TiSi$_{3}$C$_{4}$ in Cm, No. 8 was studied in HSE, where its formation energy equals -0.20 eV/atom.
Within RPA@r2SCAN, HgRuSrH$_{6}$ in R3m, No. 160 is found to have a formation energy of -0.14 eV/atom.
Sr3SeTe2 in P-3m1 was studied in DFT-LDA, where its direction-averaged hole mass m$_{h}$ (harmonic mean) equals 0.368 mₑ.
Within HSE, Ti5In in P-62m (-1% biaxial strain in the (0001) plane) is found to have a volume of 17.5 Å^3/atom.
Within PET-MAD-S 1.6 (machine-learned potential), GaSbAs$_{2}$ in R$\bar{3}$m, No. 166 is found to have a Hill shear modulus of 39.75 GPa, a VRH-averaged elastic modulus E of 99.84 GPa, a single-crystal elastic constant C11 of 119.1 GPa, a single-crystal elastic constant C12 of 39.19 GPa, a single-crystal elastic constant C13 of 45.21 GPa and a single-crystal elastic constant C33 of 115.5 GPa.
Within MACE-MPA-0 (machine-learned potential), HfTi2C2N in P3m1 is found to have a volume of 10.8 Å^3/atom.
Within r2SCAN+D3(BJ)-ATM, ZnCd$_{3}$O$_{4}$ in P$\bar{4}$3m, No. 215 (+1% biaxial strain in the (110) plane) is found to have a total energy per atom referenced to zero strain of 1.191 meV atom⁻¹ and a half-trace of the in-plane stress tensor (compression negative) of 1.307 GPa.
Within r²SCAN, KCsH$_{2}$O$_{2}$ in P1, No. 1 is found to have a mean clamped-ion dielectric constant of 2.530 and a static refractive index n(0) averaged over directions of 1.590.